First-principles data

Q: What does r2SCAN+U give for MgMnB$_2$O$_5$ (P$\bar{1}$)?
A: The occupation n_3d per Mn atom is 5.2, the occupied Mn 3d band centre relative to the VBM is -2.09 eV, the occupation n_2p per B atom is 1.1, the occupied B 2p band centre relative to the VBM is -5.99 eV, the occupation n_2p per O atom is 5.1 and the occupied O 2p band centre relative to the VBM is -4.24 eV.

Q: What does r2SCAN give for MnAu$_2$Zn$_5$ (I4/mmm)?
A: The occupation n_3d per Mn atom is 5.9, the occupied Mn 3d band centre relative to E$_F$ is -2.79 eV, the occupation n_5d per Au atom is 9.8, the occupied Au 5d band centre relative to E$_F$ is -5.09 eV, the occupation n_3d per Zn atom is 10 and the occupied Zn 3d band centre relative to E$_F$ is -7.72 eV.

Task: estimate the r2SCAN result for CaAu$_2$InAl (P4/nmm).
Answer: occupation n_3p per Al atom 2.6 and occupied Al 3p band centre relative to E$_F$ -3.25 eV

Task: estimate the r2SCAN result for Pd$_5$Ga$_2$Sn (I4/mcm).
Answer: occupation n_5s per Sn atom 1.3, occupied Sn 5s band centre relative to E$_F$ -8.19 eV, occupation n_5p per Sn atom 2.6 and occupied Sn 5p band centre relative to E$_F$ -3.74 eV